r²SCAN on r²SCAN+rVV10 geometries predicts that a free-standing (010) slab of polar orthorhombic (Pca21) ZrO₂ with 6 cation layers (polar axis c, with 2 H2O taken up on each face per 27 Å² cell) (remark: not checked against measurements; sensitive to the arrangement of H) has an absolute vacuum-level difference between the two surfaces of 0.00 eV.

r²SCAN on r²SCAN+rVV10 geometries predicts that a t-HfO₂ (100) slab in vacuum (P42/nmc, 8 cation layers) (indexed on a 3.6 × 3.6 × 5.2 Å cell, with 1 NH3 taken up on each face per 37 Å² cell) (remark: not checked against measurements; it may have no barrier to the lower form; sensitive to the arrangement of H; only metastable) has an absolute vacuum-level difference between the two surfaces of 0.00 eV.

r²SCAN on r²SCAN+rVV10 geometries gives a free-standing (101) film of 5 cation layers cut from tetragonal (P42/nmc) Hf0.5Zr0.5O2 (indexed on a 3.6 × 3.6 × 5.2 Å cell, Hf and Zr in alternate planes, with 3 H2O taken up on each face per 45 Å² cell) (remark: not checked against measurements; it may have no barrier to the lower form; sensitive to the arrangement of H; only metastable) an absolute vacuum-level difference between the two surfaces of 0.29 eV.